Computed values

Formula & System & Method & Average QTAIM atomic charge of Al [e] & Average QTAIM atomic charge of Ca [e] & Average QTAIM atomic charge of Zr [e] & Average QTAIM atomic charge of N [e] \\
\hline
layered hexagonal (held flat) AlN with Ca on 8.33% of the cation sites and Zr on 8.33% of the cation sites & clamped to the wurtzite phase's (0001) plane at -3% biaxial strain, one quasi-random Al40Ca4Zr4N48 cell & r2SCAN+rVV10 & 2.50 & 1.38 & 2.31 & -2.39 \\